{"formula": "bare NiSi(010), in the setting Pnma, whose b is the shortest axis", "case": "surface Si atom (bonded to H, 4 Ni and Si; 0.1 Å above the adsorbate-free surface's top heavy atom; one of 2 alike) beside reacted AlH3(NMe3) (split into C3H11AlN (on Ni and Si) and H (on Si)), coverage 0.89 per nm²", "xc": "r²SCAN+rVV10", "remark": "the thin slab distorts; the surface is metastable, as it has a lower form; other products may be lower", "d(Si–H) [Å]": 1.50, "distance from Si to its nearest bonded Ni neighbour [Å]": 2.26, "max. Si-Ni bond distance [Å]": 2.44, "Si–Si bond length [Å]": 2.47}
{"formula": "dimerized Si(100) (2×1) fully covered by NH2/H pairs, one per dimer, with the NH2 groups in line along one side of the row", "case": "surface Si atom (bonded to H and 2 Si, and to O of the adsorbate; 1.6 Å below the adsorbate-free surface's top heavy atom) beside reacted MoO2Cl2 (split into Cl2MoO (on N) and O (on Si)), coverage = 0.85/nm2", "xc": "r²SCAN+rVV10", "remark": "other products may be lower", "d(Si–H) [Å]": 1.49, "minimum bond distance r_min(Si–Si) [Å]": 2.35, "largest bonded Si–Si distance [Å]": 2.36, "Si–O bond length to the adsorbate [Å]": 1.67}
{"formula": "α-cristobalite SiO2(101) with 4.9 single silanols per nm²", "case": "Si atom (in C4H12NSi; bonded to 2 H and N, and to O of the surface) of the adsorbed product of the step O-H* + SiH2(NHtBu)2 → O-SiH2(NHtBu)* + tBuNH2, coverage 0.61 per nm²", "xc": "r²SCAN+rVV10", "remark": "the product may have lower forms", "d(Si–H) [Å]": 1.48, "d(Si–N) [Å]": 1.74, "Si–O bond length to the surface [Å]": 1.62, "perpendicular height above the outermost heavy atom of the adsorbate-free substrate [Å]": 1.2}
{"formula": "clean Ir(111) surface", "case": "Si atom (bonded to H and 3 Cl, and to Ir of the surface) of intact adsorbed SiHCl3, coverage = 0.98/nm2", "xc": "r²SCAN+rVV10", "remark": "partly dissociated, with a bond stretched by over 18%; at best metastable, as a reacted form is lower", "d(Si–H) [Å]": 1.47, "distance from Si to its nearest bonded Cl neighbour [Å]": 2.18, "max. Si-Cl bond distance [Å]": 2.43, "Si–Ir bond length to the surface [Å]": 2.30, "perpendicular height above the outermost heavy atom of the adsorbate-free substrate [Å]": 2.3}
{"formula": "Mo(110)-(2×1) with 0.5 ML of O in threefold hollow sites", "case": "Si atom (in ClH2Si; bonded to 2 H and Cl, and to O of the surface) of reacted SiH2Cl2 (split into ClH2Si (on O) and Cl (on Mo)), coverage = 0.89/nm2", "xc": "r²SCAN+rVV10", "remark": "other products may be lower", "d(Si–H) [Å]": 1.47, "d(Si–Cl) [Å]": 2.05, "Si–O bond length to the surface [Å]": 1.66, "perpendicular height above the outermost heavy atom of the adsorbate-free substrate [Å]": 1.9}
{"formula": "gaseous silane (SiH4)", "case": "Si atom (bonded to 4 H), one molecule in free space", "xc": "r²SCAN+rVV10", "d(Si–H) [Å]": 1.48}
{"formula": "clean NiAl(110) surface", "case": "Si atom (bonded to 2 H and 2 N, and to 2 Ni of the surface) of intact adsorbed SiH2(NMe2)2, coverage = 1.08/nm2", "xc": "r²SCAN+rVV10", "d(Si–H) [Å]": 1.71, "distance from Si to its nearest bonded N neighbour [Å]": 1.72, "max. Si-N bond distance [Å]": 1.82, "Si–Ni bond length to the surface [Å]": 2.27, "perpendicular height above the outermost heavy atom of the adsorbate-free substrate [Å]": 1.8}
{"formula": "CuAu-I ordered In0.5Ga0.5As", "case": "Si-H pair (Si(Ga)–H(i)), mostly random alloy modeled as a (001) monolayer superlattice of In and Ga, 0 charge state, Cs point symmetry", "xc": "PBEsol at r²SCAN's lattice", "Si-H bond distance at the defect in the 64-site cell with one k-point [Å]": 1.542}